Computed values

SH/H-terminated Ge(100)-(2×1) (one of each per dimer, all SH on the same side of the dimer row), those unreacted S-H bonds that were held in place (2 per cell) around the step S-H* + MoO2Cl2 → S-MoO2Cl* + HCl, 1.3 nm² cell / finite-field PBEsol (remark: not checked against measurements; each bond is taken as a local mode) / combined infrared band strength of their stretches prior to the step, for polarisation normal to the surface 0.0 km/mol
cobalt (Co) (No. 194), triangular Co_10 adatom clusters on the (0001) surface, unreconstructed, one layer high on the crystal's own sites, 6×6 cell, one bounded by A steps (square microfacets) and one by B steps (triangular microfacets) / r2SCAN+rVV10 on rescaled PBEsol geometries (remark: not checked against measurements; includes the corners and the periodic images) / energy difference between A-step and B-step islands (E_A − E_B) 289 meV / A-step minus B-step island energy, normalised by the perimeter length in interatomic spacings 21.6 meV
19.6 O atoms nm⁻² on initially bare Si0.5Ge0.5(100) with p(2×2) buckled dimers, removal of one surface atom as SiO(g), 1.23 nm² cell / rev-vdW-DF2//r2SCAN+rVV10 (remark: not checked against measurements; a rebuilt layer, which a real surface needn't reach; an upper bound; one random arrangement of the alloy) / lowest removal energy found among the sites, with any ligands supplied by the surface 4.62 eV
AcOOH-mediated oxidation of the silicon model compound Si(OH)3–SiH2SiH3 at its Si–Si bond in water, 3 further explicit waters, etchant at 1 mol/L, multistep oxidation / LC-ωPBE-D3(BJ)/SMD//B3LYP-D4 (remark: this method missed its lab check; the change with temperature is unreliable) / log10(k_Eyring/s⁻¹) per bond at 80 °C with 1 mol/L etchant -2.2